{"compound": "CaYPt4Zn2", "space_group": "P-6m2", "method": "DFT (PBEsol)", "lowest optical phonon at the zone centre (negative if imaginary) [cm⁻¹]": 53.31, "resistivity from phonons at 300 K (in the basal plane) [μΩ cm]": 17.00, "resistivity from phonons at 300 K (along c) [μΩ cm]": 45.57, "electron-phonon coupling constant λ": 0.383, "electrons' mean free path at 300 K [nm]": 7.417}
{"compound": "Cu2Ag", "space_group": "Cmcm", "method": "r2SCAN meta-GGA", "density [g/cm³]": 9.653, "mean distance to the nearest neighbour [Å]": 2.530, "lattice constant b [Å]": 4.377, "lattice constant c [Å]": 4.286, "mean distance from the Ag site to its 14 nearest neighbours [Å]": 2.809}